Computed values

La$_{2}$Mn$_{3}$O$_{9}$ in C2/m, No. 12 / r²SCAN / largest atomic moment: 2.35 μB / magnetisation: 0.00 T / lead of parallel spins over the best other order: -74 meV per magnetic atom
V5Ni6Sn6 in Cm / r²SCAN (remark: the magnetic order is undecided) / largest atomic moment: 1.30 μB / magnetisation: 0.04 T / size of the spin polarisation at Fermi level: 89 %
O$_{7}$W$_{2}$Y$_{2}$ in I4$_{1}$/a, No. 88 / r²SCAN+U / largest atomic moment: 0.96 μB / magnetisation: 0.34 T / lead of parallel spins over the best other order: 1 meV per magnetic atom
CoNb$_{2}$Si$_{2}$ in Immm, No. 71 / r²SCAN (remark: the magnetic order is undecided) / largest atomic moment: 0.41 μB / magnetisation: 0.07 T / size of the spin polarisation at Fermi level: 22 % / lead of parallel spins over the best other order: 1 meV per magnetic atom
Ca3AlGe2 in Pnma / r²SCAN (remark: the magnetic order is undecided) / largest atomic moment: 0.03 μB / magnetisation: 0.03 T / size of the spin polarisation at Fermi level: 7 %
CoIr2Te3I3 in P42/mmc / r²SCAN / largest atomic moment: 2.04 μB / magnetisation: 0.00 T / lead of parallel spins over the best other order: -76 meV per magnetic atom
Zr3Ir3SiP2 in P-62m / r²SCAN (remark: the magnetic order is undecided) / largest atomic moment: 0.12 μB / magnetisation: 0.05 T / size of the spin polarisation at Fermi level: 9 % / lead of parallel spins over the best other order: 3.3 meV per magnetic atom
Fe$_{2}$O$_{3}$ (ferric oxide) in Pbca, No. 61 / r²SCAN / largest atomic moment: 3.72 μB / magnetisation: 0.00 T / lead of parallel spins over the best other order: -371 meV per magnetic atom; vs expt.: Fe2O3 (α, corundum, R-3c): ordered moment = 5 μB (for Fe); Fe2O3 (γ): saturation magnetisation = 0.478 T (298 K)
CoO$_{8}$Ta$_{2}$Zn$_{2}$ in C2/c, No. 15 / r²SCAN+U (remark: the magnetic order is undecided) / largest atomic moment: 2.63 μB / magnetisation: 0.24 T / lead of parallel spins over the best other order: 0.0 meV per magnetic atom
BaFe2As2 in I4/mmm / r²SCAN / largest atomic moment: 2.91 μB / magnetisation: 0.00 T / size of the spin polarisation at Fermi level: 0.00 % / lead of parallel spins over the best other order: -279 meV per magnetic atom; vs expt.: ordered moment = 0.87 μB (for Fe)
Co$_{11}$Ir$_{2}$ in R$\bar{3}$m, No. 166 / r²SCAN / largest atomic moment: 2.02 μB / magnetisation: 0.00 T / size of the spin polarisation at Fermi level: 0.00 % / lead of parallel spins over the best other order: -5 meV per magnetic atom
Ni$_{5}$PtZn$_{2}$ in I4/mmm, No. 139 / r²SCAN / largest atomic moment: 0.60 μB / magnetisation: 0.35 T / size of the spin polarisation at Fermi level: 55 % / lead of parallel spins over the best other order: 40 meV per magnetic atom
Al$_{4}$Au$_{5}$Ir$_{9}$Mn$_{8}$ in Cmmm, No. 65 / r²SCAN / largest atomic moment: 3.92 μB / magnetisation: 0.00 T / size of the spin polarisation at Fermi level: 1 % / lead of parallel spins over the best other order: -107 meV per magnetic atom
MnO$_{4}$Ti in P2/c, No. 13 / r²SCAN+U / largest atomic moment: 2.59 μB / magnetisation: 0.00 T / lead of parallel spins over the best other order: -4 meV per magnetic atom
Fe$_{5}$MnSi$_{4}$ in R$\bar{3}$m, No. 166 / r²SCAN (remark: the magnetic order is undecided) / largest atomic moment: 2.85 μB / magnetisation: 0.40 T / size of the spin polarisation at Fermi level: 41 % / lead of parallel spins over the best other order: 3 meV per magnetic atom
Ir$_{4}$Mn$_{5}$PdRh in P4/nmm, No. 129 / r²SCAN / largest atomic moment: 3.83 μB / magnetisation: 0.00 T / size of the spin polarisation at Fermi level: 0.00 % / lead of parallel spins over the best other order: -190 meV per magnetic atom
Fe2Pd7 in P-31m / r²SCAN / largest atomic moment: 3.46 μB / magnetisation: 0.79 T / size of the spin polarisation at Fermi level: 62 % / lead of parallel spins over the best other order: 46 meV per magnetic atom
B$_{2}$FeNi in Amm2, No. 38 / r²SCAN / largest atomic moment: 1.81 μB / magnetisation: 0.00 T / size of the spin polarisation at Fermi level: 0.00 % / lead of parallel spins over the best other order: -12 meV per magnetic atom
Ca3IrO6 in R-3 / r²SCAN / largest atomic moment: 1.21 μB / magnetisation: 0.00 T / lead of parallel spins over the best other order: -23 meV per magnetic atom
Mn3In3HfSbO12 in R3 / r²SCAN+U / largest atomic moment: 4.18 μB / magnetisation: 0.00 T / lead of parallel spins over the best other order: -11.5 meV per magnetic atom
Co2Ir in P-3m1 / r²SCAN / largest atomic moment: 2.02 μB / magnetisation: 0.00 T / size of the spin polarisation at Fermi level: 0.00 % / lead of parallel spins over the best other order: -11 meV per magnetic atom
Gd3BiO6 in R-3 / r²SCAN / largest atomic moment: 6.86 μB / magnetisation: 0.00 T / lead of parallel spins over the best other order: -4 meV per magnetic atom
Mo$_{5}$O$_{8}$Rb in C2/m, No. 12 / r²SCAN+U / largest atomic moment: 1.74 μB / magnetisation: 0.00 T
Nd6IrTe5 in C2/m / r²SCAN+rVV10 (remark: 4f moments left out; the magnetic order is undecided) / largest atomic moment: 0.05 μB / magnetisation: 0.03 T / size of the spin polarisation at Fermi level: 66 % / lead of parallel spins over the best other order: 2 meV per magnetic atom